According to r2SCAN, an O atom (bonded to 1 In and 2 Ga; 2.97 Å from the defect) at an O vacancy holding one H (charge -1; as H on metal; the missing O was bonded to 1 Ga and 2 Zn; nearest metals Ga at 1.8 Å, Zn at 2.1 Å, Zn at 2.6 Å, In at 2.9 Å and Ga at 3.1 Å) in low-density amorphous InGaZnO$_{4}$ (5.53 g/cm³) (remark: such values missed their lab check; a learned potential made the glass; the structure isn't a minimum in HSE06; it may ionize in a larger cell; metals trap two of the electrons, and in HSE06 such forms are almost never as stable as charge +1; includes a lasting rearrangement of the glass) has a ¹⁷O quadrupolar coupling constant C_Q of 5.96 MHz and an asymmetry η$_{Q}$ of the quadrupole coupling tensor of 0.16.